SiO2(101) surface (α-cristobalite) bearing 4.9 OH/nm² as single silanols, reaction O-VOCl2* + H2O → O-VCl2(OH)2* (addition across a double bond; following O-H* + VOCl3 → O-VOCl2* + HCl; the grafted V is bonded to one O of the surface), 1.63 nm² cell; transition-state theory on RPBE//r2SCAN+rVV10 (remark: not checked against measurements); log10 of the reaction rate per free site in s⁻¹ from the gas at 1 Torr and 100 °C -12.6; log10 of the reaction rate per free site in s⁻¹ from the gas at 1 Torr and 200 °C -9.9; log10 of the reaction rate per free site in s⁻¹ from the gas at 1 Torr and 300 °C -8.1; log10 of the reaction rate per free site in s⁻¹ from the gas at 1 Torr and 400 °C -6.8; log10 of the surface reaction rate constant in s⁻¹, starting from the adsorbed state, at 100 °C -6.3; log10 of the surface reaction rate constant in s⁻¹, starting from the adsorbed state, at 200 °C -2.6